Simulation summary

CdUF6 (#225) / r2SCAN+rVV10 / mean atomic volume: 21.2 Å^3/atom
Mg4Ni5Sb4 (#160) / DFT-PBEsol / E_f: -0.38 eV per atom
Nd3NSe3 (#62) / r2SCAN+D4 / bulk modulus K: 59 GPa
Ta2VC3 (#12) / DFT-r2SCAN / shear modulus: 219 GPa / Young's modulus E: 527 GPa
ScCrC2 (P63/mmc) / DFT-r2SCAN / highest magnetic moment on any atom: 1.20 μ_B / saturation magnetisation μ_0M_s: 0.00 T / absolute value of the spin polarization at EF: 0.00 % / energy change from FM to the most stable non-FM ordering: -71 meV per magnetic atom
Sc4NiTe (#62) / r2SCAN, with faces that a learned potential relaxed and DFT didn't / formation energy of a 5 nm nanoparticle from MLIP-relaxed slabs (no DFT relaxation): -0.420 eV per atom
aragonite-type BaCO3 / r2SCAN (on a learned potential's structures, which DFT didn't relax again where its forces were small, with any size correction from that potential's own relaxations) / interstitial Cu migration barrier along the lowest-energy path: 0.581 eV
HgTl6 (R-3) / r2SCAN+rVV10 / theoretical density: 11.93 g/cm³ / E_compound − E_competing phases: 12 meV/atom / cohesive energy: 2.12 eV per atom / Fermi-level density of states: 0.46 per eV per atom